At the r2SCAN+rVV10 with HSE06 band edges level, the cubic ZnS(110)/TlCl(110) heterojunction shows an E_v(ZnS) - E_v(TlCl) of 0.555 eV and an E_c(ZnS) - E_c(TlCl) of 1.69 eV.
According to r2SCAN+rVV10 with HSE06 band edges, the InSb(100)/monoclinic Al2O3(100) heterojunction has an E_v(InSb) - E_v(Al2O3) of 4.22 eV and an E_c(InSb) - E_c(Al2O3) of -2.33 eV.